According to optB86b-vdW, FePtPdNi in Pmmm (+1% uniaxial strain along [001]) has a DOS within ~0.2 eV of EF of 0.916 states/eV per atom, an average Fermi velocity of 2.857 10⁵ m/s, a spin polarization near the Fermi level of -60.02 % and a maximum site-projected spin moment of 3.155 μ_B. At the PET-MAD-S 1.6 (machine-learned potential) level, Li5PS4Cl2 in Amm2 shows a mean atomic volume of 18.5 Å³ per atom.